Relaxed structures from a DFT study of perovskite BaZrO3 with 1 Sc for Zr and 1 F for O in 8 formula units; lowest arrangement found, stress-free

They can include metastable forms, forms that only their symmetry keeps from distorting, and reference structures, such as a clean host or a free molecule. Many lattices were held, and may come from another functional. Learned potentials proposed many of the starting structures, and made any amorphous part.

A crystal, started in the perovskite structure (8 Ba, 1 F, 23 O, 1 Sc and 7 Zr atoms), loosely relaxed in PBEsol with the lattice free:
40
Lattice="8.3439 0.0001 0.0084 0.0001 8.3597 -0.0006 0.0084 -0.0006 8.3459" pbc="T T T"
O 6.27 1.957 0.024
O 2.11 2.166 0.003
Ba 0.015 4.23 0.034
Ba 4.186 4.233 0.02
O 2.1 6.176 0.021
O 6.278 6.403 0.031
Ba 0.012 8.337 0.019
Ba 4.204 8.345 0.038
O 1.964 0.008 1.978
O 6.136 4.189 1.978
O 4.191 1.949 2.118
Zr 2.106 2.088 2.11
Zr 6.278 2.101 2.112
O 0.021 2.251 2.1
O 0.013 6.125 2.109
Zr 2.106 6.282 2.108
Zr 6.277 6.279 2.111
O 4.197 6.411 2.105
O 6.41 0.005 2.237
O 2.244 4.175 2.233
O 2.102 1.897 4.212
O 6.288 2.243 4.2
Ba 4.209 4.229 4.194
Ba 8.343 4.225 4.177
O 6.276 6.132 4.192
O 2.113 6.435 4.193
Ba 0.027 8.331 4.197
Ba 4.193 8.337 4.189
O 1.961 4.175 6.14
O 6.144 0.007 6.151
O 0.042 1.889 6.286
Zr 6.284 2.088 6.285
Zr 2.097 2.212 6.269
O 4.177 2.174 6.275
Sc 2.1 6.19 6.271
O 4.195 6.168 6.286
Zr 6.282 6.282 6.285
O 0.023 6.442 6.277
O 6.415 4.175 6.416
F 2.251 8.355 6.413

A crystal, started in the perovskite structure (Ba8ScZr7O23F), relaxed in PBEsol with the lattice free:
{"group": "Pm", "cell": {"a": 8.324, "b": 8.366, "c": 8.358, "beta": 90.01}, "sites": [["Ba", "2c", 0.0004, 0.25, 0.9967], ["Ba", "2c", 0.5008, 0.2497, 0.5061], ["Ba", "2c", 0.501, 0.2513, 0.9979], ["Ba", "2c", 0.998, 0.2521, 0.5056], ["F", "1a", 0.2745, 0, 0.9994], ["O", "1a", 0.0022, 0, 0.2194], ["O", "1a", 0.2245, 0, 0.4994], ["O", "1a", 0.4978, 0, 0.2676], ["O", "1a", 0.5, 0, 0.7308], ["O", "1a", 0.7261, 0, 0.0009], ["O", "1a", 0.773, 0, 0.4994], ["O", "1a", 0.9999, 0, 0.7771], ["O", "1b", 0.0003, 0.5, 0.2761], ["O", "1b", 0.226, 0.5, 0.0009], ["O", "1b", 0.2735, 0.5, 0.4994], ["O", "1b", 0.5, 0.5, 0.2259], ["O", "1b", 0.5007, 0.5, 0.774], ["O", "1b", 0.726, 0.5, 0.501], ["O", "1b", 0.7725, 0.5, 0.0006], ["O", "1b", 0.9993, 0.5, 0.7263], ["O", "2c", 0.2502, 0.2478, 0.2426], ["O", "2c", 0.2503, 0.2501, 0.7545], ["O", "2c", 0.7501, 0.2507, 0.7493], ["O", "2c", 0.7504, 0.2499, 0.2514], ["Sc", "1a", 0.2485, 0, 0.7405], ["Zr", "1a", 0.248, 0, 0.2646], ["Zr", "1a", 0.7501, 0, 0.7514], ["Zr", "1a", 0.7505, 0, 0.2497], ["Zr", "1b", 0.25, 0.5, 0.2497], ["Zr", "1b", 0.2501, 0.5, 0.7514], ["Zr", "1b", 0.7499, 0.5, 0.751], ["Zr", "1b", 0.7501, 0.5, 0.2512]]}

A crystal, started in the perovskite structure (Ba8ScZr7O23F), relaxed in r2SCAN+rVV10 with the lattice free:
{"group": "Pm", "cell": {"a": 8.367, "b": 8.377, "c": 8.398, "beta": 90.0}, "sites": [["Ba", "2c", 0.0014, 0.2516, 0.4944], ["Ba", "2c", 0.4991, 0.2505, 0.4942], ["Ba", "2c", 0.4996, 0.2504, 0.0025], ["Ba", "2c", 0.9999, 0.25, 0.003], ["F", "1a", 0.7395, 0, 0.0008], ["O", "1a", 0, 0, 0.2352], ["O", "1a", 0.2399, 0, 0.5006], ["O", "1a", 0.2606, 0, 0.9991], ["O", "1a", 0.5001, 0, 0.2555], ["O", "1a", 0.5023, 0, 0.7465], ["O", "1a", 0.7613, 0, 0.5006], ["O", "1a", 0.9978, 0, 0.7678], ["O", "1b", 0.0007, 0.5, 0.2615], ["O", "1b", 0.2395, 0.5, 0.9994], ["O", "1b", 0.2612, 0.5, 0.499], ["O", "1b", 0.4994, 0.5, 0.2393], ["O", "1b", 0.5002, 0.5, 0.7603], ["O", "1b", 0.7391, 0.5, 0.5006], ["O", "1b", 0.7613, 0.5, 0.9991], ["O", "1b", 0.9998, 0.5, 0.737], ["O", "2c", 0.2499, 0.2498, 0.7485], ["O", "2c", 0.25, 0.2507, 0.2506], ["O", "2c", 0.7499, 0.25, 0.2452], ["O", "2c", 0.75, 0.2477, 0.7573], ["Sc", "1a", 0.7507, 0, 0.2592], ["Zr", "1a", 0.2498, 0, 0.7503], ["Zr", "1a", 0.2499, 0, 0.2486], ["Zr", "1a", 0.751, 0, 0.7355], ["Zr", "1b", 0.25, 0.5, 0.7489], ["Zr", "1b", 0.2501, 0.5, 0.249], ["Zr", "1b", 0.75, 0.5, 0.2486], ["Zr", "1b", 0.75, 0.5, 0.7504]]}

A crystal, started in the perovskite structure (Ba8ScZr7O23F), relaxed in LDA with the lattice free:
{"group": "Pm", "cell": {"a": 8.254, "b": 8.308, "c": 8.285, "beta": 90.01}, "sites": [["Ba", "2c", 0.0007, 0.2498, 0.9966], ["Ba", "2c", 0.5005, 0.2506, 0.9978], ["Ba", "2c", 0.5007, 0.2492, 0.506], ["Ba", "2c", 0.9982, 0.2518, 0.5056], ["F", "1a", 0.2763, 0, 0.9993], ["O", "1a", 0.0004, 0, 0.7794], ["O", "1a", 0.0022, 0, 0.2165], ["O", "1a", 0.2222, 0, 0.4998], ["O", "1a", 0.4978, 0, 0.2693], ["O", "1a", 0.4996, 0, 0.7293], ["O", "1a", 0.7237, 0, 0.0008], ["O", "1a", 0.7752, 0, 0.4996], ["O", "1b", 0.0004, 0.5, 0.2804], ["O", "1b", 0.222, 0.5, 0.0008], ["O", "1b", 0.2774, 0.5, 0.4995], ["O", "1b", 0.5, 0.5, 0.2219], ["O", "1b", 0.5007, 0.5, 0.778], ["O", "1b", 0.7219, 0.5, 0.5011], ["O", "1b", 0.7765, 0.5, 0.0006], ["O", "1b", 0.9994, 0.5, 0.7225], ["O", "2c", 0.2502, 0.2478, 0.2419], ["O", "2c", 0.2505, 0.2497, 0.755], ["O", "2c", 0.7501, 0.2506, 0.7491], ["O", "2c", 0.7505, 0.2498, 0.2517], ["Sc", "1a", 0.2484, 0, 0.7411], ["Zr", "1a", 0.2478, 0, 0.2641], ["Zr", "1a", 0.7503, 0, 0.7515], ["Zr", "1a", 0.7506, 0, 0.2497], ["Zr", "1b", 0.2501, 0.5, 0.2497], ["Zr", "1b", 0.2502, 0.5, 0.7514], ["Zr", "1b", 0.75, 0.5, 0.7511], ["Zr", "1b", 0.7502, 0.5, 0.2512]]}
